Computed values

crystal & system & theory & shortest Ti–C bond length (central atom to ligand) [Å] & max. central atom-ligand distance d(Ti-C) [Å] & Ti–H distance (center to ligand) [Å] & ∠H–Ti–H [°] & smallest H-Ti-MeCp angle [degrees] & largest H-Ti-MeCp angle [degrees] \\
\hline
gaseous Ti(MeCp)H3 & name: trihydrido(methylcyclopentadienyl)titanium & ωB97X-D3(BJ) & 2.316 & 2.324 & 1.708 & 110 & 108 & 111 \\